Within r²SCAN, Sr3NiAl3Ge2 (P31m) is found to have an a of 7.205 Å and a lattice constant c of 4.520 Å. Within r²SCAN, a Ba_{Sr} center in ReFeSr₂O₆ (I4/m, No. 87) (1 in 6) (remark: doubtful) is found to have an a of 5.582 Å, a lattice constant c of 7.933 Å, an average distance from the dopant site to its 12 nearest neighbors of 2.826 Å and a relative change in mean atomic volume of 1.243 %. Within r²SCAN, Zn₅S₄Te (I4̄, No. 82) is found to have an a of 8.743 Å and a lattice constant c of 5.533 Å. Within r²SCAN, a Cl_{O} center in Bi₂Sr₅O₂ (P4/mmm, No. 123) (1 in 8) is found to have an a of 5.178 Å, a lattice constant c of 10.04 Å, an average distance from the dopant site to its 5 nearest neighbors of 2.893 Å and a relative change in mean atomic volume of 3.287 %.